r2SCAN run on In4SiO8 (C2/m, no. 12), P = 4.5 GPa finished: cell parameter a = 12.76 angstrom, b-axis lattice constant = 3.139 angstrom, c = 9.972 angstrom, ρ = 6.390 g/cm³, mean distance to the closest neighbouring atom = 1.953 angstrom, distance from silicon to the closest atom in its first coordination shell = 1.696 angstrom
PBE run on HfSnSe2Te2, sheet, +4% uniaxial strain in its plane, at right angles to a shortest lattice vector finished: cell parameter a = 3.854 angstrom, b-axis lattice constant = 7.305 angstrom, mean distance to the closest neighbouring atom = 2.735 angstrom, vertical height h between the lowest and highest atoms = 3.496 angstrom, distance from selenium to the closest atom in its first coordination shell = 2.577 angstrom, longest Se bond length in the first coordination shell = 3.519 angstrom
PBEsol run on MgGeN2 (P3m1, no. 156) finished: cell parameter a = 3.213 angstrom, c = 5.383 angstrom, ρ = 4.311 g/cm³, mean distance to the closest neighbouring atom = 1.884 angstrom; vs experimental value: MgGeN2 (Pna21): density = 4.41 g/cm³ (X-ray density, X-ray powder diffraction)
PBE+D3(BJ) run on CuGaO2 (P4mm, no. 99) finished: cell parameter a = 3.925 angstrom, ρ = 5.660 g/cm³, mean distance to the closest neighbouring atom = 1.993 angstrom; vs experimental value: CuGaO2 (R-3m): density = 6.034 g/cm³ (X-ray)